Calculated properties

BEEF-vdW gives Y2CoPdC (P4/mmm, #123) (+2% biaxial strain in the (001) plane, other dimensions held) a calculated energy band gap of 0.00 eV.
r²SCAN predicts that Co4CuIn3 (P4/mmm) has a mean density of states in a window of roughly ±0.2 eV centred on EF of 0.580 states/eV per atom, a spin polarisation in the vicinity of the Fermi level of -43.73 %, a Hill-averaged shear modulus GH of 55.84 GPa, a VRH Young's modulus of 145.9 GPa, a C11 of 163.5 GPa and a C12 of 113.0 GPa.